DFT results

Task: estimate the r2SCAN molecular dynamics result for the recoil ejection of Ge from the surface of Ge(100)-(2×1), with one Cl on each dimer atom (kick along the outward normal to the Ge atom, which has 4 Ge-Ge bonds to the surface and lies 3.28 Å below the highest atom, 1.28 nm² cell at 0 K, one trajectory after a recoil of 10.42 eV).
Answer: magnetic moment within the Ge's atomic spheres (at 283.16 fs) 0.68 μB